{"formula": "As4PSe3Y8", "sg": "R-3m", "xc": "r²SCAN", "C11 [GPa]": 155, "C12 [GPa]": 41.0, "C13 [GPa]": 55.3, "C33 [GPa]": 138, "C44 [GPa]": 71.4, "C14 [GPa]": -20.6}
{"formula": "H8PaSr2", "sg": "Immm", "xc": "r²SCAN", "Pa-site μ_spin magnitude (incl. SOC) [Bohr magnetons]": 0.66, "total spin mag. moment incl. SO coupling [μB per formula unit]": 0.94}
{"formula": "Cu5SiZn", "sg": "Cmcm", "xc": "r²SCAN", "Fermi-level density of states [per eV per atom]": 0.20}
{"formula": "BiNi5Y12", "sg": "Immm", "xc": "r²SCAN", "principal EFG component Vzz at the Bi site [×10²¹ V/m²]": 12.7, "EFG asymmetry (Bi)": 0.65, "size of the Bi NMR quadrupolar coupling CQ [MHz]": 130, "frequency of the uppermost Bi NQR line [MHz]": 20.9}
{"formula": "LaRuSn3", "sg": "Pm-3n", "xc": "r²SCAN", "real permittivity ε′ at 633 nm": 3.3, "dielectric loss factor ε″ at 633 nm wavelength": 27}
{"formula": "Cu6S8TaTi", "sg": "P-4m2", "xc": "r²SCAN", "NN Ti–S separation [Å]": 2.26, "NN Ta–S separation [Å]": 2.30, "NN Cu–S separation [Å]": 2.33}
{"formula": "RbK2CmV2O8", "sg": "P-3m1", "xc": "r²SCAN shifted to the HSE06 gap", "n⊥c (λ = 589 nm)": 1.86, "n (E ∥ c, λ = 589 nm)": 1.91}
{"formula": "VB3", "sg": "R-3m", "xc": "r²SCAN", "PDOS(EF) of vanadium 3d orbitals per eV per atom of V": 0.41, "PDOS(EF) of boron 2p orbitals per eV per atom of B": 0.029}
{"formula": "V4W", "sg": "R-3m", "xc": "r²SCAN", "electronic density of states N(EF) with SO coupling [per eV per atom]": 1.27, "E_coh (SOC) [eV/atom]": 5.26}
{"formula": "CCo2GeSc", "sg": "Cmcm", "xc": "r²SCAN", "Fermi-level density of states [per eV per atom]": 0.32}
{"formula": "Hf2RhAs", "sg": "P21/m", "xc": "r²SCAN", "real permittivity ε′ at 633 nm": 5.5, "dielectric loss factor ε″ at 633 nm wavelength": 16}
{"formula": "Ge6ScV6", "sg": "P6/mmm", "xc": "r²SCAN", "ħω_p (intraband, unscreened) [eV]": 2.36, "lowest bare plasma energy over all polarisations [eV]": 2.05, "lowest plasmon energy [eV]": 19.12, "solar absorptance of an opaque sample [%]": 45, "visible light transmittance of a 10 nm film [%]": 27, "spectral extent of optical hyperbolicity [eV]": 0.00}
{"formula": "Ca3Mn2O8Sr", "sg": "P4mm", "xc": "r²SCAN+U", "magnetization M [μ_B/atom]": 0.0}
{"formula": "Br4CuLi2Na", "sg": "I-42m", "xc": "r²SCAN+rVV10 shifted to the HSE06 gap", "n⊥c (λ = 589 nm)": 1.73, "n (E ∥ c, λ = 589 nm)": 1.74}
{"formula": "Nb3Sb2Ti3", "sg": "Pmm2", "xc": "r²SCAN", "n(Sb 5p) per atom summed over filled states": 3.6, "DOS-weighted average of E − EF over occupied Sb 5p states [eV]": -4.13}
{"formula": "Br4MgRb2", "sg": "I4/mmm", "xc": "r²SCAN+rVV10", "C11 [GPa]": 40.7, "C12 [GPa]": 9.5, "C13 [GPa]": 12.4, "C33 [GPa]": 41.7, "C44 [GPa]": 4.6, "C66 [GPa]": 12.7}
{"formula": "Al2PdPt2", "sg": "P4/mbm", "xc": "r²SCAN", "n(Pd 4d) per atom summed over filled states": 9.4, "DOS-weighted average of E − EF over occupied Pd 4d states [eV]": -2.27, "n(Pt 5d) per atom summed over filled states": 9.0, "DOS-weighted average of E − EF over occupied Pt 5d states [eV]": -4.12, "n(Al 3p) per atom summed over filled states": 2.2, "DOS-weighted average of E − EF over occupied Al 3p states [eV]": -4.41}
{"formula": "ZnPtRh2O6", "sg": "Cmmm", "xc": "r²SCAN", "electronic density of states N(EF) with SO coupling [per eV per atom]": 0.53, "E_coh (SOC) [eV/atom]": 4.39}
{"formula": "KCrBr2F", "sg": "P4/mmm", "xc": "HSE", "maximum absolute local magnetic moment on Cr (atomic-sphere integration) [Bohr magnetons]": 3.08}
{"formula": "Ba3ScSb3", "sg": "P21/c", "xc": "HSE", "calculated direct gap Eg^dir [eV]": 1.64, "calculated band gap with SOC [eV]": 1.55, "calculated direct gap Eg,dir with spin-orbit coupling included [eV]": 1.60}
{"formula": "AgGa11In17", "sg": "Cm", "xc": "r²SCAN", "average net Bader charge per Ag atom [e]": -0.43, "average net Bader charge per In atom [e]": 0.13, "average net Bader charge per Ga atom [e]": -0.16}
{"formula": "Cs2NpSe3", "sg": "C2/m", "xc": "r²SCAN+rVV10", "energy above the convex hull [meV atom⁻¹]": 0.0, "cohesive energy Ec [eV/atom]": 4.02, "mass density [g/cm3]": 5.69, "ΔEf with SOC [eV/atom]": -1.588}
{"formula": "I4MnPb", "sg": "C2/m", "xc": "r²SCAN+U+rVV10", "energy above the convex hull [meV atom⁻¹]": 21, "mass density [g/cm3]": 5.54, "ΔEf with SOC [eV/atom]": -0.717}
{"formula": "AgZn8", "sg": "C2/m", "xc": "r²SCAN", "Im ε_inter at ħω = 3 eV": 14, "Im ε_inter at ħω = 5 eV": 1.9}
{"formula": "Bi2Cs2EuSr", "sg": "P-4m2", "xc": "r²SCAN+rVV10 shifted to the HSE06 gap", "refractive index in the long-wavelength limit": 2.44, "ε∞": 5.96, "refractive index at 589 nm": 2.81, "birefringence in the long-wavelength limit": 0.014, "589 nm birefringence": 0.114, "direct absorption onset at α = 1 μm⁻¹ [eV]": 1.85}
{"formula": "NdTl", "sg": "Pm-3m", "xc": "r²SCAN", "ħω_p (intraband, unscreened) [eV]": 3.55, "lowest plasmon energy [eV]": 4.23, "width of the transparency window above the plasmon [eV]": 0.00, "−ε′/ε″ (633 nm)": 0.22, "solar absorptance of an opaque sample [%]": 38, "visible light transmittance of a 10 nm film [%]": 20}
{"formula": "Pt4Sc5Sn", "sg": "P4/mmm", "xc": "r²SCAN", "Im ε_inter at ħω = 0.5 eV": 63, "Im ε_inter at ħω = 0.75 eV": 50, "Im ε_inter at ħω = 1 eV": 30, "Im ε_inter at ħω = 1.25 eV": 20, "Im ε_inter at ħω = 1.5 eV": 16, "Im ε_inter at ħω = 2 eV": 10}
{"formula": "Sb2SnSr2", "sg": "P4/mbm", "xc": "r²SCAN+rVV10", "ħω_p (intraband, unscreened) [eV]": 3.64, "lowest bare plasma energy over all polarisations [eV]": 3.54, "lowest plasmon energy [eV]": 12.45, "−ε′/ε″ (633 nm)": 0.03, "solar absorptance of an opaque sample [%]": 49, "visible light transmittance of a 10 nm film [%]": 34}
{"formula": "CsZnCl3", "sg": "C2/m", "xc": "r²SCAN+rVV10 shifted to the HSE06 gap", "direct absorption onset at α = 1 μm⁻¹ [eV]": 6.13, "calculated energy difference ΔE (absorption onset minus band gap) [eV]": 0.08, "direct absorption onset at α = 10 μm⁻¹ [eV]": 6.76, "linear absorption coefficient (direct transitions, 589 nm) [per μm]": 0.00, "limiting efficiency of a 0.5-micrometre-thick solar cell based on the direct absorption spectrum [%]": 0.0}
{"formula": "Cl3FrTi", "sg": "C2/m", "xc": "HSE", "calculated E_gap [eV]": 2.3}
{"formula": "Al2BrClTe2", "sg": "Cm", "xc": "r²SCAN+rVV10", "C44 [GPa]": 6.0, "C55 [GPa]": 8.0, "C66 [GPa]": 4.8, "C15 [GPa]": -3.8, "C25 [GPa]": 1.5, "C35 [GPa]": -0.1}
{"formula": "Ga2SbTa5", "sg": "Fmmm", "xc": "r²SCAN", "first-neighbor distance r(Ta–Ta) [Å]": 2.55, "first-neighbor distance r(Ga–Ga) [Å]": 2.58, "NN Ta–Ga separation [Å]": 2.67, "NN Ta–Sb separation [Å]": 2.80}